B23C18N23 (space group Cm, monoclinic); r2SCAN meta-GGA; volume 9.3 Å³ per atom
Y2GaHf3N3 (space group C2/m, monoclinic); r2SCAN meta-GGA; volume 15.6 Å³ per atom